{"compound": "gaseous RuH2(CO)4", "system": "name: tetracarbonyldihydridoruthenium", "method": "binary-encounter-Bethe (BEB) theory on Hartree-Fock orbitals with an ωB97M-V threshold", "remark": "not checked against measurements; Hartree-Fock's electronic state may differ from DFT's", "⟨σ_ion v⟩ for Maxwellian electrons at kT_e = 2 eV [m³/s]": 2.4e-16, "⟨σ_ion v⟩ for Maxwellian electrons at kT_e = 3 eV [m³/s]": 2e-15, "⟨σ_ion v⟩ for Maxwellian electrons at kT_e = 5 eV [m³/s]": 1.4e-14, "⟨σ_ion v⟩ for Maxwellian electrons at kT_e = 10 eV [m³/s]": 8.5e-14}
{"compound": "gaseous Ru(CO)3(CNMe)", "system": "name: tricarbonyl(methyl isocyanide)ruthenium", "method": "binary-encounter-Bethe (BEB) theory on Hartree-Fock orbitals with an ωB97M-V threshold", "remark": "not checked against measurements; Hartree-Fock's electronic state may differ from DFT's", "⟨σ_ion v⟩ for Maxwellian electrons at kT_e = 2 eV [m³/s]": 8.6e-16, "⟨σ_ion v⟩ for Maxwellian electrons at kT_e = 3 eV [m³/s]": 4.9e-15, "⟨σ_ion v⟩ for Maxwellian electrons at kT_e = 5 eV [m³/s]": 2.6e-14, "⟨σ_ion v⟩ for Maxwellian electrons at kT_e = 10 eV [m³/s]": 1.3e-13}
{"compound": "gaseous SiH2(NSi2H6)", "system": "name: (disilylamido)dihydridosilicon", "method": "binary-encounter-Bethe (BEB) theory on Hartree-Fock orbitals with an ωB97M-V threshold", "remark": "not checked against measurements", "⟨σ_ion v⟩ for Maxwellian electrons at kT_e = 2 eV [m³/s]": 5.2e-16, "⟨σ_ion v⟩ for Maxwellian electrons at kT_e = 3 eV [m³/s]": 3.4e-15, "⟨σ_ion v⟩ for Maxwellian electrons at kT_e = 5 eV [m³/s]": 2.1e-14, "⟨σ_ion v⟩ for Maxwellian electrons at kT_e = 10 eV [m³/s]": 1e-13}
{"compound": "gaseous HfCp2(OMe)2", "system": "name: bis(cyclopentadienyl)dimethoxohafnium", "method": "binary-encounter-Bethe (BEB) theory on Hartree-Fock orbitals with an ωB97M-V threshold", "remark": "not checked against measurements; Hartree-Fock's electronic state may differ from DFT's", "⟨σ_ion v⟩ for Maxwellian electrons at kT_e = 2 eV [m³/s]": 1.1e-15, "⟨σ_ion v⟩ for Maxwellian electrons at kT_e = 3 eV [m³/s]": 7.8e-15, "⟨σ_ion v⟩ for Maxwellian electrons at kT_e = 5 eV [m³/s]": 4.5e-14, "⟨σ_ion v⟩ for Maxwellian electrons at kT_e = 10 eV [m³/s]": 2.3e-13}
{"compound": "gaseous SiH3(CH2tBu)", "system": "name: (neopentyl)silane", "method": "binary-encounter-Bethe (BEB) theory on Hartree-Fock orbitals with an ωB97M-V threshold", "remark": "not checked against measurements", "⟨σ_ion v⟩ for Maxwellian electrons at kT_e = 2 eV [m³/s]": 2.4e-16, "⟨σ_ion v⟩ for Maxwellian electrons at kT_e = 3 eV [m³/s]": 2.5e-15, "⟨σ_ion v⟩ for Maxwellian electrons at kT_e = 5 eV [m³/s]": 1.9e-14, "⟨σ_ion v⟩ for Maxwellian electrons at kT_e = 10 eV [m³/s]": 1.1e-13}
{"compound": "gaseous CF3Cl", "system": "name: chlorotrifluoromethane", "method": "binary-encounter-Bethe (BEB) theory on Hartree-Fock orbitals with an ωB97M-V threshold", "remark": "not checked against measurements", "⟨σ_ion v⟩ for Maxwellian electrons at kT_e = 2 eV [m³/s]": 3.9e-17, "⟨σ_ion v⟩ for Maxwellian electrons at kT_e = 3 eV [m³/s]": 4.9e-16, "⟨σ_ion v⟩ for Maxwellian electrons at kT_e = 5 eV [m³/s]": 4.5e-15, "⟨σ_ion v⟩ for Maxwellian electrons at kT_e = 10 eV [m³/s]": 3.2e-14}
{"compound": "gaseous Ge(tBu)Cl3", "system": "name: (tert-butyl)trichlorogermane", "method": "binary-encounter-Bethe (BEB) theory on Hartree-Fock orbitals with an ωB97M-V threshold", "remark": "not checked against measurements", "⟨σ_ion v⟩ for Maxwellian electrons at kT_e = 2 eV [m³/s]": 2.8e-16, "⟨σ_ion v⟩ for Maxwellian electrons at kT_e = 3 eV [m³/s]": 2.9e-15, "⟨σ_ion v⟩ for Maxwellian electrons at kT_e = 5 eV [m³/s]": 2.3e-14, "⟨σ_ion v⟩ for Maxwellian electrons at kT_e = 10 eV [m³/s]": 1.4e-13}
{"compound": "gaseous TiCl3(OSiMe3)", "system": "name: trichloro(trimethylsiloxo)titanium", "method": "binary-encounter-Bethe (BEB) theory on Hartree-Fock orbitals with an ωB97M-V threshold", "remark": "not checked against measurements; Hartree-Fock's electronic state may differ from DFT's", "⟨σ_ion v⟩ for Maxwellian electrons at kT_e = 2 eV [m³/s]": 3e-16, "⟨σ_ion v⟩ for Maxwellian electrons at kT_e = 3 eV [m³/s]": 3.2e-15, "⟨σ_ion v⟩ for Maxwellian electrons at kT_e = 5 eV [m³/s]": 2.6e-14, "⟨σ_ion v⟩ for Maxwellian electrons at kT_e = 10 eV [m³/s]": 1.5e-13}
{"compound": "gaseous AlCl3(PMe3)", "system": "name: trichloro(trimethylphosphine)aluminium", "method": "binary-encounter-Bethe (BEB) theory on Hartree-Fock orbitals with an ωB97M-V threshold", "remark": "not checked against measurements", "⟨σ_ion v⟩ for Maxwellian electrons at kT_e = 2 eV [m³/s]": 4e-16, "⟨σ_ion v⟩ for Maxwellian electrons at kT_e = 3 eV [m³/s]": 3.8e-15, "⟨σ_ion v⟩ for Maxwellian electrons at kT_e = 5 eV [m³/s]": 2.8e-14, "⟨σ_ion v⟩ for Maxwellian electrons at kT_e = 10 eV [m³/s]": 1.6e-13}
{"compound": "gaseous TiCl4(PMe3)", "system": "name: tetrachloro(trimethylphosphine)titanium", "method": "binary-encounter-Bethe (BEB) theory on Hartree-Fock orbitals with an ωB97M-V threshold", "remark": "not checked against measurements; Hartree-Fock's electronic state may differ from DFT's", "⟨σ_ion v⟩ for Maxwellian electrons at kT_e = 2 eV [m³/s]": 4.7e-16, "⟨σ_ion v⟩ for Maxwellian electrons at kT_e = 3 eV [m³/s]": 4.3e-15, "⟨σ_ion v⟩ for Maxwellian electrons at kT_e = 5 eV [m³/s]": 3.1e-14, "⟨σ_ion v⟩ for Maxwellian electrons at kT_e = 10 eV [m³/s]": 1.8e-13}
{"compound": "gaseous HfF2(OH)2", "system": "name: difluorodihydroxohafnium", "method": "binary-encounter-Bethe (BEB) theory on Hartree-Fock orbitals with an ωB97M-V threshold", "remark": "not checked against measurements; Hartree-Fock's electronic state may differ from DFT's", "⟨σ_ion v⟩ for Maxwellian electrons at kT_e = 2 eV [m³/s]": 4e-17, "⟨σ_ion v⟩ for Maxwellian electrons at kT_e = 3 eV [m³/s]": 5.5e-16, "⟨σ_ion v⟩ for Maxwellian electrons at kT_e = 5 eV [m³/s]": 5.5e-15, "⟨σ_ion v⟩ for Maxwellian electrons at kT_e = 10 eV [m³/s]": 4e-14}
{"compound": "gaseous BOCl2", "system": "name: dichlorooxoboron", "method": "binary-encounter-Bethe (BEB) theory on Hartree-Fock orbitals with an ωB97M-V threshold", "remark": "not checked against measurements; its ionization threshold is unsure", "⟨σ_ion v⟩ for Maxwellian electrons at kT_e = 2 eV [m³/s]": 7.4e-17, "⟨σ_ion v⟩ for Maxwellian electrons at kT_e = 3 eV [m³/s]": 8.9e-16, "⟨σ_ion v⟩ for Maxwellian electrons at kT_e = 5 eV [m³/s]": 7.8e-15, "⟨σ_ion v⟩ for Maxwellian electrons at kT_e = 10 eV [m³/s]": 4.9e-14}
{"compound": "gaseous SiBrI2", "system": "name: bromodiiodosilyl radical", "method": "binary-encounter-Bethe (BEB) theory on Hartree-Fock orbitals with an ωB97M-V threshold", "remark": "not checked against measurements", "⟨σ_ion v⟩ for Maxwellian electrons at kT_e = 2 eV [m³/s]": 8.2e-16, "⟨σ_ion v⟩ for Maxwellian electrons at kT_e = 3 eV [m³/s]": 5.9e-15, "⟨σ_ion v⟩ for Maxwellian electrons at kT_e = 5 eV [m³/s]": 3.3e-14, "⟨σ_ion v⟩ for Maxwellian electrons at kT_e = 10 eV [m³/s]": 1.5e-13}
{"compound": "gaseous SiMe(OEt)3", "system": "name: triethoxy(methyl)silane", "method": "binary-encounter-Bethe (BEB) theory on Hartree-Fock orbitals with an ωB97M-V threshold", "remark": "not checked against measurements", "⟨σ_ion v⟩ for Maxwellian electrons at kT_e = 2 eV [m³/s]": 2.7e-16, "⟨σ_ion v⟩ for Maxwellian electrons at kT_e = 3 eV [m³/s]": 2.9e-15, "⟨σ_ion v⟩ for Maxwellian electrons at kT_e = 5 eV [m³/s]": 2.4e-14, "⟨σ_ion v⟩ for Maxwellian electrons at kT_e = 10 eV [m³/s]": 1.5e-13}
{"compound": "gaseous ZrMe4", "system": "name: tetramethylzirconium", "method": "binary-encounter-Bethe (BEB) theory on Hartree-Fock orbitals with an ωB97M-V threshold", "remark": "not checked against measurements; Hartree-Fock's electronic state may differ from DFT's", "⟨σ_ion v⟩ for Maxwellian electrons at kT_e = 2 eV [m³/s]": 6.2e-16, "⟨σ_ion v⟩ for Maxwellian electrons at kT_e = 3 eV [m³/s]": 4.5e-15, "⟨σ_ion v⟩ for Maxwellian electrons at kT_e = 5 eV [m³/s]": 2.7e-14, "⟨σ_ion v⟩ for Maxwellian electrons at kT_e = 10 eV [m³/s]": 1.3e-13}
{"compound": "gaseous Ru(allyl)", "system": "name: (allyl)ruthenium", "method": "binary-encounter-Bethe (BEB) theory on Hartree-Fock orbitals with an ωB97M-V threshold", "remark": "not checked against measurements; Hartree-Fock's electronic state may differ from DFT's", "⟨σ_ion v⟩ for Maxwellian electrons at kT_e = 2 eV [m³/s]": 1.1e-15, "⟨σ_ion v⟩ for Maxwellian electrons at kT_e = 3 eV [m³/s]": 6.2e-15, "⟨σ_ion v⟩ for Maxwellian electrons at kT_e = 5 eV [m³/s]": 3e-14, "⟨σ_ion v⟩ for Maxwellian electrons at kT_e = 10 eV [m³/s]": 1.2e-13}
{"compound": "gaseous TaCl3Br2", "system": "name: dibromotrichlorotantalum", "method": "binary-encounter-Bethe (BEB) theory on Hartree-Fock orbitals with an ωB97M-V threshold", "remark": "not checked against measurements; Hartree-Fock's electronic state may differ from DFT's", "⟨σ_ion v⟩ for Maxwellian electrons at kT_e = 2 eV [m³/s]": 3.1e-16, "⟨σ_ion v⟩ for Maxwellian electrons at kT_e = 3 eV [m³/s]": 3.2e-15, "⟨σ_ion v⟩ for Maxwellian electrons at kT_e = 5 eV [m³/s]": 2.4e-14, "⟨σ_ion v⟩ for Maxwellian electrons at kT_e = 10 eV [m³/s]": 1.4e-13}
{"compound": "gaseous PtBr(CO)", "system": "name: bromo(carbonyl)platinum", "method": "binary-encounter-Bethe (BEB) theory on Hartree-Fock orbitals with an ωB97M-V threshold", "remark": "not checked against measurements; Hartree-Fock's electronic state may differ from DFT's", "⟨σ_ion v⟩ for Maxwellian electrons at kT_e = 2 eV [m³/s]": 4.4e-16, "⟨σ_ion v⟩ for Maxwellian electrons at kT_e = 3 eV [m³/s]": 3.2e-15, "⟨σ_ion v⟩ for Maxwellian electrons at kT_e = 5 eV [m³/s]": 1.9e-14, "⟨σ_ion v⟩ for Maxwellian electrons at kT_e = 10 eV [m³/s]": 9.1e-14}
{"compound": "gaseous GeCl2(NMe3)", "system": "name: dichloro(trimethylamine)germanium", "method": "binary-encounter-Bethe (BEB) theory on Hartree-Fock orbitals with an ωB97M-V threshold", "remark": "not checked against measurements", "⟨σ_ion v⟩ for Maxwellian electrons at kT_e = 2 eV [m³/s]": 5.5e-16, "⟨σ_ion v⟩ for Maxwellian electrons at kT_e = 3 eV [m³/s]": 4.2e-15, "⟨σ_ion v⟩ for Maxwellian electrons at kT_e = 5 eV [m³/s]": 2.7e-14, "⟨σ_ion v⟩ for Maxwellian electrons at kT_e = 10 eV [m³/s]": 1.4e-13}
{"compound": "gaseous WOF4", "system": "name: tetrafluorooxotungsten", "method": "binary-encounter-Bethe (BEB) theory on Hartree-Fock orbitals with an ωB97M-V threshold", "remark": "not checked against measurements; Hartree-Fock's electronic state may differ from DFT's", "⟨σ_ion v⟩ for Maxwellian electrons at kT_e = 2 eV [m³/s]": 1.4e-17, "⟨σ_ion v⟩ for Maxwellian electrons at kT_e = 3 eV [m³/s]": 2.5e-16, "⟨σ_ion v⟩ for Maxwellian electrons at kT_e = 5 eV [m³/s]": 3.2e-15, "⟨σ_ion v⟩ for Maxwellian electrons at kT_e = 10 eV [m³/s]": 2.9e-14}
{"compound": "gaseous TiCpCl3", "system": "name: trichloro(cyclopentadienyl)titanium", "method": "binary-encounter-Bethe (BEB) theory on Hartree-Fock orbitals with an ωB97M-V threshold", "remark": "not checked against measurements; Hartree-Fock's electronic state may differ from DFT's", "⟨σ_ion v⟩ for Maxwellian electrons at kT_e = 2 eV [m³/s]": 4.5e-16, "⟨σ_ion v⟩ for Maxwellian electrons at kT_e = 3 eV [m³/s]": 4e-15, "⟨σ_ion v⟩ for Maxwellian electrons at kT_e = 5 eV [m³/s]": 2.7e-14, "⟨σ_ion v⟩ for Maxwellian electrons at kT_e = 10 eV [m³/s]": 1.5e-13}
{"compound": "gaseous RhCp(PF3)", "system": "name: (cyclopentadienyl)(trifluorophosphine)rhodium", "method": "binary-encounter-Bethe (BEB) theory on Hartree-Fock orbitals with an ωB97M-V threshold", "remark": "not checked against measurements; Hartree-Fock's electronic state may differ from DFT's; a ground state's spin is unsure", "⟨σ_ion v⟩ for Maxwellian electrons at kT_e = 2 eV [m³/s]": 9.9e-16, "⟨σ_ion v⟩ for Maxwellian electrons at kT_e = 3 eV [m³/s]": 5.5e-15, "⟨σ_ion v⟩ for Maxwellian electrons at kT_e = 5 eV [m³/s]": 2.9e-14, "⟨σ_ion v⟩ for Maxwellian electrons at kT_e = 10 eV [m³/s]": 1.4e-13}
{"compound": "gaseous SiEtF", "system": "name: ethylfluorosilicon", "method": "binary-encounter-Bethe (BEB) theory on Hartree-Fock orbitals with an ωB97M-V threshold", "remark": "not checked against measurements", "⟨σ_ion v⟩ for Maxwellian electrons at kT_e = 2 eV [m³/s]": 3.5e-16, "⟨σ_ion v⟩ for Maxwellian electrons at kT_e = 3 eV [m³/s]": 2.3e-15, "⟨σ_ion v⟩ for Maxwellian electrons at kT_e = 5 eV [m³/s]": 1.3e-14, "⟨σ_ion v⟩ for Maxwellian electrons at kT_e = 10 eV [m³/s]": 6.6e-14}
{"compound": "gaseous TaEtCl2", "system": "name: dichloro(ethyl)tantalum", "method": "binary-encounter-Bethe (BEB) theory on Hartree-Fock orbitals with an ωB97M-V threshold", "remark": "not checked against measurements; Hartree-Fock's electronic state may differ from DFT's; a ground state's spin is unsure", "⟨σ_ion v⟩ for Maxwellian electrons at kT_e = 2 eV [m³/s]": 5.5e-16, "⟨σ_ion v⟩ for Maxwellian electrons at kT_e = 3 eV [m³/s]": 3.8e-15, "⟨σ_ion v⟩ for Maxwellian electrons at kT_e = 5 eV [m³/s]": 2.4e-14, "⟨σ_ion v⟩ for Maxwellian electrons at kT_e = 10 eV [m³/s]": 1.2e-13}